Simulation summary

r²SCAN+rVV10 predicts that zinc blende Al0.75Sc0.25N with Zn on 4.17% of the cation sites and O on 4.17% of the anion sites (stress-free, one quasi-random Al34Sc12Zn2N46O2 cell) (remark: not checked against measurements) has an a-axis lattice constant of 4.496 Å. r²SCAN+rVV10//rev-vdW-DF2 gives the dissociation of adsorbed SiO into adsorbed O and Si on Rh(211) (remark: not checked against measurements; the slab's lower magnetic state isn't used) a reaction energy for separately adsorbed reactants and products of 0.35 eV. optB88-vdW//rev-vdW-DF2 gives tungsten trichloride (R-3) (remark: not checked against measurements; has imaginary modes; open d shells are described poorly without a U) a formation energy per atom of -1.02 eV per atom. PBE0-D3(BJ) predicts that the gas-phase reaction PtF2 → PtF + F (remark: not checked against measurements; spin-orbit coupling is treated only roughly) has a BDE at 298 K of 428.2 kJ mol⁻¹ and an entropy change of the reaction at 298 K and 1 bar of 141 J/(mol K). r2SCAN predicts that a Zn atom (bonded to 5 O; 3.16 Å from the defect) at interstitial H (charge +1; as a hydroxyl; nearest metals Ga at 2.6 Å, In at 2.6 Å, In at 2.6 Å, In at 3.0 Å and Zn at 3.2 Å) in a-InGaZnO (In:Ga:Zn = 3:1:1) (remark: such values missed their lab check; a learned potential made the glass; the sign means little, as η is near 1) has a ⁶⁷Zn C_Q of 21.3 MHz and an electric-field-gradient (EFG) asymmetry η of 0.93. r2SCAN gives the beryllium interstitial in indium gallium zinc oxide (P2/m) (ordered cation arrangement, most stable configuration along its hopping path) (remark: a rival form or path lies close; not checked against measurements) a ΔV_rel (q = +2, E_F = E_V) of 10.9 Å^3 and a relaxation volume in charge state +2 with the Fermi level at the conduction band minimum of 17.2 Å^3. LDA predicts that wurtzite MgO with 8 Be for Mg in 16 formula units (most stable arrangement identified, cell fully relaxed at 0 GPa) (remark: not checked against measurements; the rock-salt cell is probably only metastable; the rock-salt cell is far from its ideal form; the wurtzite cell's phonons weren't tested) has an energy relative to the rock-salt phase of -259.9 meV per formula unit. transition-state theory on optB88-vdW//r²SCAN+rVV10 predicts that the reaction MoO2Cl* + H2 → MoHO2* + HCl on amorphous MoO3 with 4.1 OH per nm² (a model of molybdenum's native oxide), carrying the product of O-H* + MoO2Cl2 → O-MoO2Cl* + HCl (in-plane cell area 1.46 nm², pressure of the gas 10 Pa) (remark: not checked against measurements; an approximate top, which may be no true saddle; one patch of a glass that a learned potential made; the precursor's own reaction is doubtful; with estimated vibrations) has a log₁₀ of the net reaction rate per surface site (s⁻¹) at 150 °C, side reactions ignored of -12.7, a log₁₀ of the net reaction rate per surface site (s⁻¹) at 250 °C, side reactions ignored of -9.7, a log₁₀ of the net reaction rate per surface site (s⁻¹) at 350 °C, side reactions ignored of -7.7 and a log₁₀ of the net reaction rate per surface site (s⁻¹) at 450 °C, side reactions ignored of -6.3. r²SCAN+rVV10 gives Mg-substituted polar orthorhombic HfO2 with Mg on 3.12% of cation sites and 1.56% of the O sites vacant to compensate it (stress-free, one Hf31MgO63 SQS, monodomain, 1 = long axis, 3 = polarization direction with fluorite as the nonpolar reference) a clamped-ion e33 of 0.58 C/m², a piezoelectric tensor component e33, internal-displacement contribution of -1.84 C/m² and an elastic stiffness coefficient C33, clamped-ion contribution of 448 GPa. CCSD(T)//PBE0-D3(BJ) predicts that the gas-phase reaction TaMeF4 → TaF4 + Me has a BDE at 298 K of 290.1 kJ mol⁻¹. r2SCAN predicts that an In atom (neighbours O at 2.07, 2.10, 2.15, 2.15 and 2.23 Å; nearest metal Zn at 2.94 Å; 2.32 Å from the defect) at an O vacancy (charge +2; the missing O was bonded to 3 In and 1 Ga; nearest metals In at 2.3 Å, In at 2.3 Å, Ga at 2.5 Å, In at 2.6 Å and In at 3.4 Å) in a-InGaZnO (In:Ga:Zn = 5:1:3) (remark: not checked against measurements; a learned potential made the glass; without the cell's charged background, about 0.2 eV higher per unit of positive charge; with the core hole its sign may differ) has an initial-state In 1s core-level shift (CLS) from the mean In binding energy in the defect-free film of 0.32 eV and an initial-state indium 1s core-electron binding energy minus that of the same atom without the defect of 0.39 eV. r²SCAN with HSE06 band edges predicts that the molybdenum interstitial in indium(III) nitride (remark: a lower state may be missing; the guest may have taken a host atom's site; a further charge may be stable; this method missed its lab check) has a q_max (stable charge states) of 6 e. r2SCAN predicts that the boron-zinc pair (B_{Si}–Zn_{Si}) in elemental silicon (lowest-energy configuration for each charge state) (remark: the pair may not be bound) has a lowest diagonal component of the elastic dipole tensor in its principal axes, for charge state -2 and a Fermi level at the valence band edge (positive if it swells the crystal) of -11.4 eV, a P_2 (principal elastic dipole components ordered P_1 ≤ P_2 ≤ P_3, positive = expansive), q = -2, E_F = E_VBM of -6.9 eV and a P_max(q = -2, E_F = E_VBM), largest eigenvalue of the elastic dipole tensor (positive = expansion) of -6.9 eV. r2SCAN predicts that a Ga atom (bonded to 4 O at 1.79 to 1.90 Å) (the lower in coupling of 2 such) in a-InGaZnO (In:Ga:Zn = 3:2:1) (defect-free quenched configuration #1) (remark: such values missed their lab check; a learned potential made the glass) has a ⁷¹Ga quadrupolar coupling constant C_Q of -19.2 MHz and an electric-field-gradient (EFG) asymmetry η of 0.79. r²SCAN + Boltzmann transport with a constant relaxation time gives LuNi (Pnma) (r2SCAN-optimized geometry with lattice parameters b < c < a) (remark: this method missed its lab check on Hall coefficients for a constant mean free path; a component's sign depends on the scattering that is assumed; so anisotropic that a polycrystal's value can lie far from the mean) an ordinary R_H (B ∥ a, B → 0, 295 K) of 1.45 ×10⁻¹⁰ m³/C, a low-field ordinary Hall constant at 295 K for a field applied along the b direction (positive if hole-like) of -0.570 ×10⁻¹⁰ m³/C, a low-field ordinary R_H (295 K, H ∥ c) of 2.16 ×10⁻¹⁰ m³/C and an ordinary Hall effect (OHE) coefficient averaged over orientations at 295 K (weak field, negative for electrons) of 1.01 ×10⁻¹⁰ m³/C. HSE06 on r²SCAN+rVV10 geometries predicts that HfO2:(Lu,Nb) in the polar Pca2₁ phase, on 12.5% and 12.5% of cation sites respectively (σ = 0, one Hf24Lu4Nb4O64 SQS supercell, coherent polarization reversal with polar/spacer layer exchange) (remark: not checked against measurements; may be too low, as this method's own top may lie elsewhere; another path to the same state is lower) has a ferroelectric switching barrier of 26.3 meV per formula unit. B2GP-PLYP-D3(BJ)//ωB97X-D3(BJ) predicts that the gas-phase ion-pair formation e⁻ + SiCl3(dmp) → SiCl3⁻ + dmp⁺ (rearranged) + e⁻ (dmp: 3-dimethylaminopropyl) (remark: not checked against measurements) has a thermochemical reaction threshold ΔE(0 K) of 5.97 eV. HSE06 on r²SCAN geometries gives a Zn atom (bonded to 4 O; 3.47 Å from the defect) at an O vacancy holding one H (charge +1; as H on metal; the missing O was bonded to 2 In and 2 Zn; nearest metals Zn at 1.8 Å, In at 2.1 Å, In at 2.5 Å, Zn at 2.6 Å and In at 3.1 Å) in a-InGaZnO (In:Ga:Zn = 3:1:2) (remark: such values missed their lab check; a learned potential made the glass) a ⁶⁷Zn C_Q of 24.3 MHz. rev-vdW-DF2//r²SCAN+rVV10 gives the reaction RuO4 → RuO3* + O* at a full inhibitor layer of ethanol (bound by EtOH → C2H5O* + ½ H2; 5.7 per nm²), less one molecule per cell, on clean Ru(0001) (1.57 nm² of surface per supercell) (remark: not checked against measurements; an unconfirmed saddle; other bonds change too; the inhibitors move aside, over an unknown barrier) a transition-state energy relative to the separated reactants of -4.41 eV and an inhibitor-induced shift in transition-state energy (inhibited minus uninhibited surface, each at its best site) of 0.13 eV. r²SCAN+rVV10 gives a restructured, fluorinated β-Ga2O3(010) surface bearing terminal and bridging fluorine, after uptake of 2.9 HF molecules per nm² (periodic surface cell, 1.37 nm² in area) (remark: a rebuilt layer, which a real surface needn't reach) a ⟨q_Bader⟩, added H, CN_O = 1 of 0.66 e and an average H–O bond length of added H bonded to 1 O of 0.999 Å. rev-vdW-DF2 predicts that HN(CH3)2 on the mixed silicon/titanium-terminated Ti5Si3 (0001) surface (remark: this method missed its lab check on binding energies; the program warned about an electronic state) has an adsorption free energy in the harmonic approximation at 200 °C and 10 Pa of -0.12 eV, an adsorption free energy in the harmonic approximation at 300 °C and 10 Pa of 0.13 eV and an adsorption free energy in the harmonic approximation at 400 °C and 10 Pa of 0.38 eV. PBEsol predicts that rocksalt-structured GaN with 16.7% of its cation sites taken by Ca and 8.33% by Ta (zero external stress, random alloy modelled by one Ga36Ca8Ta4N48 SQS) (remark: the same calculation in r2SCAN+rVV10 missed its lab check) has a total energy difference with respect to the wurtzite phase of 428.6 meV per formula unit. optB88-vdW//rev-vdW-DF2 predicts that CH3F adsorbed on Si-terminated NbSi2(10-12) (remark: the same calculation in rev-vdW-DF2 missed its lab check on binding energies) has an adsorption free energy in the harmonic approximation at 200 °C and 10 Pa of 0.79 eV, an adsorption free energy in the harmonic approximation at 300 °C and 10 Pa of 0.99 eV and an adsorption free energy in the harmonic approximation at 400 °C and 10 Pa of 1.19 eV. ωB97M-V/SMD//B3LYP-D4 predicts that the second intermediate in the aqueous cleavage of the Si-Si bond of Si(OH)2-Si on an edge of a ten-atom cage cut from silicon and capped with H, as on a (100) face (a cluster model of silicon) by HF2⁻ (3 further explicit waters, etchant at 1 mol/L, associative path; at this point: with the bond broken and a new group on the center) has an IAO atomic charge at the Si centre of 1.60 e, an IAO charge on the leaving Si of -0.39 e and a Wiberg bond index of the newly formed Si–F bond of 0.62.